DFT results

According to PBE, a neutral missing silicon atom in rutile-type SiO$_{2}$ (periodic cell with 24 atoms) (remark: doubtful: the moment doesn't fit the electron count, so bands are partly filled on this k-mesh) has a net μ$_{spin}$ per cell of 3.147 Bohr magnetons and a largest local magnetic moment (spin contribution) of 0.332 Bohr magnetons.